Compound & Space group & System & Method & Work function [eV] \\
\hline
YZrZn$_2$ & Fm$\bar{3}$m & (110) surface, 4.8 Å thick film & r2SCAN & 2.99 \\